Computed values

Compound  Space group  Theory  Remark  Formation energy from the elements [eV per atom]
triclinic RbSe$_3$  P$\bar{1}$, triclinic  DFT (PBEsol)  doubtful: it relaxed to a cell whose proportions differ from the given one's by over 8%  -0.50
tetragonal Ir$_4$ScY$_3$  P4/mmm, tetragonal  DFT (PBEsol)  -  -0.79
rhombohedral BiF$_6$In  R$\bar{3}$, rhombohedral  DFT (r2SCAN)  doubtful: it includes the strain energy of another functional's geometry  -2.66
rhombohedral ordered Ca$_2$AgIn$_{0.5}$Ga$_{0.5}$  R$\bar{3}$m, rhombohedral  PET-MAD-S 1.6 (machine-learned potential)  -  -0.41
monoclinic Cr$_3$W$_2$  C2/m, monoclinic  DFT (PBEsol)  -  0.10
tetragonal ordered ScTa$_{0.5}$Nb$_{0.5}$Pd$_6$  I4/mmm, tetragonal  DFT (r2SCAN)  -  -0.68
monoclinic Ag$_3$Au$_4$In$_2$  C2/m, monoclinic  rev-vdW-DF2  doubtful: it includes the strain energy of another functional's geometry  -0.11
chalcopyrite magnesium silicon phosphide  -  DFT (PBEsol)  -  -0.42